one-shot HSE06 on r2SCAN+rVV10 orbitals and geometries gives an unsupported 8-cation-layer (111) slab cleaved from ferroelectric o-ZrO2 (Pca21) (top and bottom surfaces each with 4 adsorbed H2O per 46 Å² cell, polar direction c) (remark: not checked against measurements; some molecules are loosely bound and turn easily; sensitive to the arrangement of H) a change in ionisation energy from the bare film (from the bulk band edge, mean of both faces) of -0.68 eV.
one-shot HSE06 on r2SCAN+rVV10 orbitals and geometries predicts that a free-standing β-Ga2O3 (-201) slab (C2/m phase) with 6 cation layers (1 H2O adsorbed per side per 45 Å², (2×1) surface unit cell, indices of the 12.2 × 3.0 × 5.8 Å bulk cell) (remark: not checked against measurements; sensitive to the arrangement of H) has a change in ionisation energy from the bare film (from the bulk band edge, mean of both faces) of -0.54 eV.
one-shot HSE06 on r2SCAN+rVV10 orbitals and geometries gives a vacuum-separated HfO2 (011) slab containing 8 cation layers and constructed from the monoclinic structure (space group P21/c) (H2O uptake: 1 per 37 Å² per face) (remark: not checked against measurements; sensitive to the arrangement of H) a change in ionisation energy from the bare film (from the bulk band edge, mean of both faces) of -0.15 eV.
one-shot HSE06 on r2SCAN+rVV10 orbitals and geometries gives a vacuum-separated Hf0.5Zr0.5O2 (100) slab containing 6 cation planes and constructed from the antipolar orthorhombic structure (space group Pbca) (10.0 × 5.2 × 5.1 Å cell setting, Hf/Zr ordered in alternate layers, substitutional NH on 1 O site(s) per 27 Å² of each surface) (remark: not checked against measurements; sensitive to the arrangement of H) a change in ionisation energy from the bare film (from the bulk band edge, mean of both faces) of -0.84 eV.
one-shot HSE06 on r2SCAN+rVV10 orbitals and geometries predicts that a free-standing wurtzite (P6_3mc) GaN(11-20) slab with 10 cation layers (H2O uptake: 4 per 29 Å² per face) (remark: not checked against measurements; some molecules are loosely bound and turn easily; sensitive to the arrangement of H) has a change in ionisation energy from the bare film (from the bulk band edge, mean of both faces) of -0.62 eV.
one-shot HSE06 on r2SCAN+rVV10 orbitals and geometries predicts that a free-standing (101)-cut membrane of rutile-structured TiO2 (P42/mnm) comprising 6 cationic layers ((2×1) cell, 2 HCl(ads)/50 Å² on each side) (remark: not checked against measurements; sensitive to the arrangement of H) has a change in ionisation energy from the bare film (from the bulk band edge, mean of both faces) of 1.13 eV.